Computed values

We ran vdW-DF-C09 on monoclinic MgCd₃HgO₅ (No. 8) (remark: doubtful: it includes the strain energy of another functional's geometry) and found that its mixing energy relative to MgCd₄O₅ and MgHg₄O₅ in the I4/m structure is -2.758 meV atom⁻¹.